Simulation summary

AsOF (P2₁), +1% biaxial strain in (010), no Poisson relaxation by PBEsol+D3(BJ) → mean electron mass 1.13 electron masses